Calculated properties

| compound | case | method | remark | result |
|---|---|---|---|---|
| H interstitial defect near the HfO2–GaAs(110) interface | 6.2 Å into the GaAs from interface 2, the lower (110) face of GaAs against HfO2, bonded to 1 As + 1 Ga at charge +1, bonded to 1 Ga at charge -1 | TASK | one site in one model; a metastable level in HSE06; the same calculation in HSE06 missed its lab check | E(0/-1) − EV, with EV of GaAs 0.20 eV |
| interstitial H near the interface of pseudomorphic In0.5Ga0.5P on GaAs(001) | 5.3 Å into the In0.5Ga0.5P from interface 1, bonded to 1 P at charge +1, bonded to 1 Ga at charge -1 | HISS | one site in one model; a metastable level in HSE06; its depth differs with its charge; the same calculation in HSE06 missed its lab check | E(+1/0) − EV, with EV of GaAs 1.51 eV; E(0/-1) − EV, with EV of GaAs 0.65 eV |
| an O vacancy near the interface of Al2O3 on As-terminated GaAs(001) | 5.9 Å into the amorphous Al2O3 from interface 1, the upper As-terminated (001) face of GaAs against Al2O3, at a site bonded to 3 Al | HISS | one site in one model; one charge is only metastable; includes a wider rearrangement of the stack; not converged with the cell's size; a lower structure may be missing; the same calculation in HSE06 missed its lab check | E(+2/0) − EV, with EV of GaAs -0.54 eV |